First-principles data

formula; case; functional; remark; result
cation-deficient rocksalt ZnO with 8.33% Al and 4.17% compensating vacancies on the cation sublattice; zero stress, one Zn42Al4O48 special quasirandom structure (SQS); PBEsol; -; lattice constant a 4.241 Å
polar orthorhombic (Pca21) ZrO2 with Ca on 6.25% of the cation sites and Mo on 6.25% of the cation sites; stress-free, one quasi-random Zr28Ca2Mo2O64 cell; r2SCAN; not checked against measurements; "lattice constant a 5.297 Å; lattice constant b 5.081 Å; lattice constant c 5.109 Å"
rs-AlN with 12.5 cation% Be and 12.5 cation% Zr; zero stress, one Al36Be6Zr6N48 special quasirandom structure (SQS); PBEsol; not checked against measurements; lattice constant a 4.134 Å
rs-AlN with 4.17 cation% Li and 8.33 cation% Si; zero stress, one Al42Si4Li2N48 special quasirandom structure (SQS); r²SCAN+rVV10; not checked against measurements; lattice constant a 4.026 Å
wurtzite GaN alloyed with Ca and Nb at 25% and 12.5% of the cation sites, respectively; zero stress, one Ga30Ca12Nb6N48 special quasirandom structure (SQS); LDA; not checked against measurements; "lattice constant a 3.327 Å; lattice constant c 5.332 Å"
Cd-doped wurtzite ZnS with Cd on 8.33% of cation sites; zero stress, one Zn44Cd4S48 special quasirandom structure (SQS); r²SCAN+rVV10; not checked against measurements; "lattice constant a 3.819 Å; lattice constant c 6.267 Å"
polar Pca2₁ Hf0.5Zr0.5O2 with cation-site fractions of 6.25% Sr and 12.5% Ta; zero stress, one Hf13Zr13Ta4Sr2O64 special quasirandom structure (SQS); r²SCAN+rVV10; not checked against measurements; "lattice constant a 5.264 Å; lattice constant b 5.050 Å; lattice constant c 5.104 Å"
planar-constrained hexagonal h-AlN with 16.7% of the cations replaced by Zn and 16.7% by Hf; epitaxially strained to the (0001) plane of the wurtzite phase at -2% biaxial strain, single Al32Zn8Hf8N48 SQS; r2SCAN; not checked against measurements; "lattice constant a 3.154 Å; lattice constant c 4.804 Å"
layered hexagonal (held flat) Al0.75Sc0.25N with Si on 4.17% of the cation sites and C on 4.17% of the anion sites; stress-free, one quasi-random Al34Sc12Si2C2N46 cell; r²SCAN+rVV10; not checked against measurements; "lattice constant a 3.387 Å; lattice constant c 4.268 Å"
Al0.67Sc0.33N in the flat-layer P6_3/mmc-type hexagonal structure (planarity imposed), 16.7% of cation sites occupied by Y; epitaxially strained to the (0001) plane of the wurtzite phase at -2% biaxial strain, single Al24Sc16Y8N48 SQS; r2SCAN; not checked against measurements; "lattice constant a 3.336 Å; lattice constant c 4.726 Å"
Al-doped rutile TiO2 with 1 Al replacing Ti and 1 interstitial H per 8 formula units; lowest-energy configuration found, (101) film coherently strained to RuO2, space group P1, ideal rutile axes; PBEsol; "not checked against measurements; for one orientation of the dopants; the film keeps a shear from its dopants' order"; "a 4.663 Å; lattice parameter b 4.407 Å; lattice parameter c 2.944 Å"
layered hexagonal (held flat) AlN with Sr on 25% of the cation sites and Ti on 25% of the cation sites; stress-free, one quasi-random Al24Sr12Ti12N48 cell; LDA; not checked against measurements; "lattice constant a 3.545 Å; lattice constant c 4.460 Å"
zinc blende GaN with Sr on 25% of the cation sites and Ti on 25% of the cation sites; stress-free, one quasi-random Ga24Sr12Ti12N48 cell; PBEsol; not checked against measurements; lattice constant a 4.771 Å
rock salt Al0.75Sc0.25N with C on 4.17% of the anion sites and O on 4.17% of the anion sites; zero stress, one Al36Sc12C2N44O2 special quasirandom structure (SQS); PBEsol; not checked against measurements; lattice constant a 4.181 Å
perovskite SrTiO3 with 1 Bi for Sr and 1 Sc for Ti in 8 formula units; one quasi-random cell, stress-free, space group R3, pseudocubic axes a ≤ b ≤ c; LDA; not checked against measurements; "a 3.880 Å; lattice parameter b 3.880 Å; lattice parameter c 3.880 Å; volume per formula unit 58.41 Å^3; mean metal–anion–metal bridging angle between octahedra 164.3 deg"
Ba/Hf co-doped CaTiO3 perovskite (1 Ba replacing Ca and 1 Hf replacing Ti per 8 f.u.); single quasirandom supercell with P1 symmetry at zero stress, pseudocubic axes a, b, c from shortest to longest; r²SCAN+rVV10; not checked against measurements; "a 3.849 Å; lattice parameter b 3.885 Å; lattice parameter c 3.887 Å; volume per formula unit 58.11 Å^3"
Sc/H co-substituted polar orthorhombic Hf0.5Zr0.5O2, Sc at 6.25% of the cation sublattice and H at 3.12% of the anion sublattice; zero stress, one Hf15Zr15Sc2O62H2 special quasirandom structure (SQS); r2SCAN; not checked against measurements; "lattice constant a 5.255 Å; lattice constant b 5.047 Å; lattice constant c 5.081 Å"
polar orthorhombic (Pca21) ZrO2 with Mg on 6.25% of the cation sites and Nb on 12.5% of the cation sites; stress-free, one quasi-random Zr26Nb4Mg2O64 cell; PBEsol; not checked against measurements; "lattice constant a 5.242 Å; lattice constant b 5.020 Å; lattice constant c 5.051 Å"
RbNbO3 crystallized in a perovskite lattice; stress-free, space group Amm2, pseudocubic axes a ≤ b ≤ c; PBEsol; "the perovskite cell is probably only metastable; one mode may be slightly unstable"; "a 3.984 Å; lattice parameter b 4.111 Å; lattice parameter c 4.111 Å; volume per formula unit 67.33 Å^3"
Sc-doped zinc-blende ZnO (8.33% of cation sites) with 4.17% compensating cation vacancies; zero stress, one Zn42Sc4O48 special quasirandom structure (SQS); PBEsol; -; lattice constant a 4.549 Å
sphalerite-structure ZnO:(Na,In) with 4.17 at.% Na and 4.17 at.% In relative to all cations; zero stress, one Zn44Na2In2O48 special quasirandom structure (SQS); PBEsol; not checked against measurements; lattice constant a 4.583 Å
layered hexagonal (held flat) Al0.67Sc0.33N with Ca on 4.17% of the cation sites and Ti on 4.17% of the cation sites; stress-free, one quasi-random Al28Sc16Ti2Ca2N48 cell; LDA; not checked against measurements; "lattice constant a 3.447 Å; lattice constant c 4.250 Å"
rs-Al0.75Sc0.25N with 8.33 cation% Zn and 8.33 cation% Ti; zero stress, one Al28Sc12Ti4Zn4N48 special quasirandom structure (SQS); r2SCAN; not checked against measurements; lattice constant a 4.215 Å
polar Pca2₁ HfO2 with cation-site fractions of 3.12% Mg and 3.12% W; zero stress, one Hf30MgWO64 special quasirandom structure (SQS); LDA; not checked against measurements; "lattice constant a 5.176 Å; lattice constant b 4.969 Å; lattice constant c 4.993 Å"